According to DD-PBE0 on HSE06 geometries, the N_O–Zr_Hf complex in monoclinic hafnium oxide (charge 0, spin 1/2, on the O site with 3 Hf at a mean 2.08 Å, about C1 symmetry, nucleus: O with 3 Hf at 2.04 to 2.14 Å, 2.8 Å from the atom with the most spin) (remark: this charge is never the stable one) has a ¹⁷O isotropic hyperfine coupling constant of -8.56 MHz, an anisotropic ¹⁷O hyperfine coupling constant b (A∥ = a + 2b) of -5.34 MHz, a ¹⁷O nuclear quadrupole coupling e²Qq/h of -0.68 MHz and a spin density integrated over the atom's Voronoi cell of 0.031 electrons.
At the DFT-HSE06 level, the Sc_Zr–Ti_Zr complex in monoclinic zirconia (space group P2₁/c, No. 14) (charge 0, spin 1/2, about C1 symmetry, nucleus: O with 3 Zr at 2.06 to 2.23 Å, 2.59 Å from the atom with the most spin) (remark: a lower, rearranged state exists) shows a ¹⁷O isotropic hyperfine coupling constant of -18.0 MHz, an anisotropic ¹⁷O hyperfine coupling constant b (A∥ = a + 2b) of -15.5 MHz, a ¹⁷O nuclear quadrupole coupling e²Qq/h of -1.94 MHz, a quadrupolar asymmetry parameter η_Q of 0.71, a spin density integrated over the atom's Voronoi cell of 0.090 electrons and a site-projected net spin of s character (PAW sphere) of 0.003 electrons.
According to r²SCAN on HSE06 geometries, the C_O–Si_Al complex in α-alumina (charge +2, spin 1/2, about C1 symmetry, nucleus: O with 3 Al at 1.88 to 2.00 Å and 1 Si at 1.92 Å, 2.75 Å from the atom with the most spin) (remark: in a test radical the isotropic part was over 25% off the all-electron value) has a ¹⁷O isotropic hyperfine coupling constant of -11.4 MHz and an anisotropic ¹⁷O hyperfine coupling constant b (A∥ = a + 2b) of -3.63 MHz.